DFT results

Q: What does r²SCAN ΔSCF on r²SCAN+rVV10 geometries give for a C atom (in a molecule with no bond to the surface; bonded to H, 2 C and Hf; one of 8 alike) of intact adsorbed Hf(MeCp)2Me(OMe) on hydroxylated α-Al$_2$O$_3$(0001) (15.3 bridging OH/nm²) (0.73 nm⁻² coverage) (remark: its lab check passed, but had no case like this)?
A: The C 1s binding energy (referenced to the vacuum level of the adsorbate-free surface, calibrated to one measured line) is 289.03 eV.

Q: What does r²SCAN ΔSCF on r²SCAN+rVV10 geometries give for a C atom (in C2H7O3Si; bonded to 3 H and O; one of 2 alike) of the adsorbed product of the step O-Si(OMe)3* + H2O → O-Si(OH)(OMe)2* + MeOH (earlier: Si(OMe)4 binds at O-H and loses OMe as MeOH) on amorphous SiO$_2$ with 4.1 OH groups/nm² (0.69 nm⁻² coverage) (remark: its lab check passed, but had no case like this; one small patch, and a learned potential made the glass; the surface is metastable, as it has a lower form; the product may have lower forms)?
A: The C 1s binding energy (referenced to the vacuum level of the adsorbate-free surface, calibrated to one measured line) is 292.16 eV.

Task: estimate the HSE06 ΔSCF on r²SCAN+rVV10 geometries result for a C atom (in C2H6Al; bonded to 3 H and Al; one of 2 alike) of the adsorbed product of the step O-H* + AlMe3 → O-AlMe2* + CH4 on hydroxylated wurtzite ZnO(10$\bar{1}$0) slab with surface densities of 3.0 terminal OH, 3.0 bridging OH and 3.0 H$_2$O per nm² (0.75 nm⁻² coverage) (remark: its lab check passed, but had no case like this; the product may have lower forms).
Answer: C 1s binding energy (referenced to the vacuum level of the adsorbate-free surface, calibrated to one measured line) 287.94 eV

Task: estimate the RPBE ΔSCF on r²SCAN+rVV10 geometries result for a C atom (in C8H21N2Si; bonded to 3 H and C; one of 6 alike) of reacted SiH2(NHtBu)2 (split into C8H21N2Si (on Mo) and H (on Mo)) on clean Mo(110) (0.65 nm⁻² coverage) (remark: its lab check passed, but had no case like this; other products may be lower).
Answer: C 1s binding energy (referenced to the Fermi level, calibrated to one measured line) 284.66 eV